At the HSE level, Li substituting for V (12-fold site) in V5Se4 (I4/m) (1 in 15) shows a DOS near EF (about ±0.4 eV) of 0.480 states/eV per atom. According to r2SCAN+rVV10, Mo2Ru3Co2 (P3m1) has a DOS near EF (about ±0.4 eV) of 0.951 states/eV per atom, a spin polarisation in the vicinity of the Fermi level of -21.09 % and a largest local spin magnetic moment μ_spin of 2.004 Bohr magnetons. According to GGA-PBEsol, Pd2AgTe4 (I41/amd) has a DOS near EF (about ±0.4 eV) of 0.560 states/eV per atom. According to AM05, Ga2AlTe4 (I-42m) has a DOS near EF (about ±0.4 eV) of 0.396 states/eV per atom and a highest Gamma-point phonon wavenumber of the calculated cell of 310.1 1/cm. According to HSE, a neutral iridium vacancy (V_Ir) in ordered Hf0.5Zr0.5Ir2Zn (P4/mmm) (32-atom cell) has a DOS near EF (about ±0.4 eV) of 0.196 states/eV per atom. According to LDA, PdAsS (P213) has a DOS near EF (about ±0.4 eV) of 0.444 states/eV per atom. At the r²SCAN level, Hf2TiRu4Al (Pmmm) shows a DOS near EF (about ±0.4 eV) of 0.345 states/eV per atom, a Voigt–Reuss–Hill shear modulus of 108.8 GPa, an E_VRH of 279.5 GPa, a ΔH_mix relative to Hf3Ru4Al (Pmmm) and Ti3Ru4Al (Pmmm) of 18.99 meV per atom, a Poisson's ratio (Hill) of 0.285 and a polycrystalline longitudinal elastic wave velocity vl of 5.663 km s⁻¹. At the r²SCAN level, Sc2AuGa3 (P3m1) shows a DOS near EF (about ±0.4 eV) of 0.264 states/eV per atom. At the GGA-PBEsol level, Ni2Zn3Sn2 (P63/mmc) shows a DOS near EF (about ±0.4 eV) of 0.281 states/eV per atom. According to GGA-PBEsol, a beryllium dopant on an iron site (Be_Fe) in L21 MnFe2Si (12.5% Be) has a DOS near EF (about ±0.4 eV) of 0.799 states/eV per atom, a net μ_spin per cell of 12.04 Bohr magnetons and a largest local spin magnetic moment μ_spin of 2.410 Bohr magnetons. According to r²SCAN, a neutral tin vacancy (V_Sn) (next to 6 In and 6 Sn) in In4Sn5 (I4/mmm) (27-atom cell) has a DOS near EF (about ±0.4 eV) of 0.467 states/eV per atom. According to GGA-PBEsol, Ca2FeN2 (C2/m) (remark: not the ground state) has a DOS near EF (about ±0.4 eV) of 0.373 states/eV per atom, a spin polarisation in the vicinity of the Fermi level of -2.00 % and a largest local spin magnetic moment μ_spin of 1.447 Bohr magnetons. According to vdW-DF-cx, a sodium dopant on a potassium site (Na_K) in K2TcF6 (P-3) (1 in 6) (remark: doubtful: the average over energy may be far from the value at the Fermi level itself, and can even change the other way) has a DOS near EF (about ±0.4 eV) of 0.918 states/eV per atom. At the MS2 level, ZrCr2Al4 (I4/mmm) (remark: doubtful: the cells may differ in a second way, such as a distortion that only some of them made, so their differences needn't come from the stated change) shows a DOS near EF (about ±0.4 eV) of 0.681 states/eV per atom. At the GGA-PBEsol level, Pd2In3 (P-3m1) (remark: doubtful) shows a DOS near EF (about ±0.4 eV) of 0.320 states/eV per atom. According to mBEEF, a neutral aluminum vacancy (V_Al) (site 2 of 3) in Ga2Al3N4P (R3m) (30-atom cell) has a DOS near EF (about ±0.4 eV) of 0.062 states/eV per atom.